First-principles data

MoAg (space group Cmmm), +3% uniaxial strain along [100], other dimensions held / DFT-PBEsol / D(E) averaged from about 0.2 eV below to about 0.2 eV above E_F 0.719 states/eV per atom / Fermi velocity averaged over the Fermi surface 5.451 10⁵ m/s